Simulation summary

TMS-functionalized amorphous SiO2 with 2.1 O-TMS groups/nm² and 2.1 OH groups/nm², etch step (*O)3Si(OSi(CH3)3) + HF(g) + NH3(g) → (*O)2SiF(OSi(CH3)3) + *OH + NH3(g) (HF breaking the Si-O back bond, with NH3 as the proton's relay), initial coordination shell of the reacting Si: 4 O at 1.59, 1.61, 1.65 and 1.65 Å, scissile bond 1.61 Å, supercell area 1.45 nm² by RPBE//r²SCAN+rVV10 (remark: not checked against measurements; a better way to the gas may need less; one patch of a glass that a learned potential made; one site of one small amorphous model) => desorption energy of the gas-phase product 0.26 eV